{"compound": "BaZnSe₂", "space_group": "Pnma", "method": "r2SCAN+rVV10", "bulk modulus B_0 [GPa]": 47}
{"compound": "InSn₃", "space_group": "I-42d", "method": "HSE06+D3", "formation enthalpy [eV per atom]": 0.01}